Simulation summary

zinc oxide, point defect Rh_Zn, charge +1, spin 1, about C3v symmetry, nucleus: Zn with 4 O at 1.94 to 2.01 Å, 2.99 Å from the atom with the most spin, mean of 3 alike by r2SCAN on HSE06 geometries (remark: the isotropic part lacks core polarization) → isotropic hyperfine coupling constant of ⁶⁷Zn -2.35 MHz, Zn-67 anisotropic HFCC A_dip (A∥ = A_iso + 2A_dip) 0.12 MHz
InGaZnO4 (P2/m), Rh on Ga's site, Ga and Zn ordered in rows, charge 0, spin 1, about Cs symmetry, nucleus: Zn with 4 O at 1.97 to 1.99 Å, 3.36 Å from the atom with the most spin, mean of 2 alike by DFT-HSE06 (remark: the isotropic part lacks core polarization) → isotropic hyperfine coupling constant of ⁶⁷Zn 1.92 MHz, Zn-67 anisotropic HFCC A_dip (A∥ = A_iso + 2A_dip) 0.50 MHz